Compound & Space group & System & Theory & Result \\
\hline
Cu$_{5}$Ni$_{2}$ & C2/m, No. 12 & -3% equibiaxial strain in (001) & DFT (PBE) & N(E) within ~0.2 eV of E$_{F}$ 0.593 states/eV per atom; strain energy 16.34 meV/atom; avg. in-plane stress (+ = tension) -7.578 GPa \\
GaIn$_{4}$N$_{3}$As$_{2}$ & R3m, No. 160 & - & PET-MAD-S 1.6 (machine-learned potential) & c$_{44}$ 26.39 GPa; Poisson's ratio (Voigt–Reuss–Hill average) 0.357; Vickers hardness H$_{V}$ from an empirical formula 4.282 GPa; longitudinal sound speed in the polycrystalline material 4.504 km/s; transverse sound velocity v$_{t}$ of the polycrystalline aggregate 2.126 km/s; Debye temperature (elastic) 266.6 K \\
Cd$_{4}$Se$_{3}$Te & P4/mmm, No. 123 & - & DFT-LDA & N(E) within ~0.2 eV of E$_{F}$ 0.338 states/eV per atom \\
Ta2NbVO10 & Pm & - & DFT (PBE) & volume per atom 14 Å3/atom \\